At the ωB97X-D3(BJ) level, the entrance-channel complex of the gas-phase TaCl5 + PH3 → Ta(PH2)Cl4 + HCl protolysis (spin multiplicity 1) shows a Ta-Cl bond length (bond that breaks during the reaction) of 2.32 Å, a Mayer bond order of the Ta–Cl bond broken in the reaction of 1.12, a H-P bond length (bond that breaks during the reaction) of 1.41 Å, a Mayer bond order of the H–P bond broken in the reaction of 0.95, a Ta–P separation for the bond created by the reaction of 2.66 Å and a Mayer bond order (MBO) of the Ta–P bond created during the reaction of 0.59.